According to r2SCAN+D3(BJ), a neutral Mg-site vacancy (V_Mg) in tetragonal Mg2HfIn (No. 123) (supercell size: 32 atoms) has an electronic density of states near the Fermi level (within about 0.4 eV) of 0.447 states/eV per atom.

At the SOGGA level, a neutral Ba-site vacancy (V_Ba) (next to 4 Cu and 8 Sn) in orthorhombic Ba2CuSn3 (No. 69) (supercell size: 24 atoms) shows an electronic density of states near the Fermi level (within about 0.4 eV) of 0.487 states/eV per atom.

According to SOGGA, neutral antisite Hf on the Al sublattice (Hf_Al) (site 1 of 4) in monoclinic Hf3WAl8 (No. 8) (supercell size: 36 atoms) has an electronic density of states near the Fermi level (within about 0.4 eV) of 0.505 states/eV per atom.

At the DFT (r2SCAN) level, cubic V3W5 (No. 229) shows an electronic density of states near the Fermi level (within about 0.4 eV) of 0.640 states/eV per atom.

At the r2SCAN+SOC level, a C-on-N substitution (C_N) (next to 3 Nb and 3 Zr) in hexagonal HfZrNb2N4 (No. 187) (1/16 substitution) shows an electronic density of states near the Fermi level (within about 0.4 eV) of 0.367 states/eV per atom.

At the hybrid DFT (HSE06) level, Sr3Zn2Sn2 (C2/m) shows an electronic density of states near the Fermi level (within about 0.4 eV) of 0.357 states/eV per atom.

According to DFT (r2SCAN), monoclinic YC2 (No. 12) has an electronic density of states near the Fermi level (within about 0.4 eV) of 0.111 states/eV per atom.

At the SOGGA level, a neutral Zr-on-Cr antisite in ZrTi3CrC5 (R3m) (40-atom cell) shows an electronic density of states near the Fermi level (within about 0.4 eV) of 0.311 states/eV per atom, a spin polarisation near the Fermi level of 23.36 %, a total spin moment per cell of 3.054 μ_B and a highest spin magnetic moment among all atomic sites of 1.200 μ_B.